First-principles data

| compound | symmetry | theory | calculated density [g cm⁻³] | energy relative to competing phases [meV per atom] | E_coh [eV per atom] | D(E_F) [per eV per atom] |
|---|---|---|---|---|---|---|
| Li2LaSb | Fm-3m | r2SCAN | 5.41 | 216 | 3.01 | 0.47 |